r2SCAN+D3(BJ) gives the CuPt-ordered In$_{0.5}$Al$_{0.5}$P(11$\bar{2}$0) surface (slab thickness = 8.0 Å) an electron affinity of 4.06 eV. PBE predicts that the (001) surface of AgP2 (P21/c) (18.1 Å film) has an electron affinity of 4.88 eV. PBE+D4 gives the ordered In$_{0.5}$Ga$_{0.5}$N(11$\bar{2}$0) surface (P3m1) (slab thickness = 5.0 Å) an electron affinity of 4.64 eV. HSE06@PBE gives the ZnAs(100) surface (Pbca) (slab thickness = 8.6 Å) an electron affinity of 4.07 eV. optB88-vdW gives a sheet of WMoSe4 (Pmma) (1 layer) an electron affinity of 3.83 eV. rev-vdW-DF2 predicts that a 2D form of ordered Sc$_{2}$Se$_{0.5}$Te$_{2.5}$ (Cm) (2L) has an electron affinity of 5.09 eV. PBE gives the LuN(001) surface (Fm$\bar{3}$m) (slab thickness = 9.5 Å) an electron affinity of 2.96 eV. PBE predicts that the ordered Mg$_{0.5}$Zn$_{0.5}$O(11$\bar{2}$0) surface (P3m1) (slab thickness = 4.9 Å) has an electron affinity of 3.52 eV. PBE gives the GeSi$_{2}$(001) surface (C2/m) (hydrogen-terminated film, 3.8 Å thick) an electron affinity of 3.05 eV. RPBE gives a 2D form of Hf$_{4}$PtS$_{8}$TeSe an electron affinity of 4.92 eV. rVV10 predicts that a 2D form of BiSb$_{5}$Se$_{3}$Te$_{6}$ (Cm) (1L) has an electron affinity of 4.61 eV. r2SCAN+D3(BJ) gives a sheet of LiAuI4 (P21/c) (1 layer) an electron affinity of 5.37 eV. HSE06@PBE gives the InGaAlAs$_{3}$(100) surface (Imm2) (slab thickness = 8.2 Å) an electron affinity of 3.76 eV. PBE predicts that a sheet of Sb2Te3 has an electron affinity of 4.22 eV. PBE predicts that the ZnGeN$_{2}$(11$\bar{2}$0) surface (R3m) (slab thickness = 6.4 Å) has an electron affinity of 4.94 eV. LDA predicts that the (110) surface of ZnO (F-43m) (11.3 Å film) has an electron affinity of 5.23 eV. When ZnO (hexagonal, P63mc) is measured, the electron affinity is 4.57 eV.